Simulation summary

Calculations on the reaction H2Se(g) → SeH* + H* (dissociative adsorption) at the two atoms of one dimer (bare Si and bare Si) on otherwise Cl-covered Si(001)-2×1 (2.36 nm² cell) with r²SCAN+rVV10 (remark: this method missed its lab check on barriers) yield an activation barrier relative to the adsorbed state of 0.15 eV, an energy of the transition state above the separated reactants of -1.05 eV and a reverse activation energy of 1.86 eV.
Calculations on the reaction MeSH → SMe* + H* (by S-H scission, opening one of the surface's Si-O bonds; MeSH = methanethiol) on methylated a-SiO₂ representing SiOCH, with surface densities of 2.8 nm⁻² for Si-CH₃ and 1.4 nm⁻² for OH (1.45 nm² cell) with r²SCAN+rVV10 (remark: this method missed its lab check on barriers; one patch of a glass that a learned potential made; the slab may have a lower form) yield an activation energy from the adsorbed state of 1.44 eV and a saddle-point energy relative to the isolated reactants of 0.89 eV.